How well do first-principles methods describe TiNiGe (Pnma)?

Density. Calculations give 7.343 g/cm³ with PBEsol, 7.544 g/cm³ with LDA, 7.23 g/cm³ with r2SCAN, 7.062 g/cm³ with PBE and 7.02 g/cm³ with BEEF-vdW. Measurements give 7.11 g/cm³ (NiTiSi type, 293 K, X-ray density, X-ray diffraction).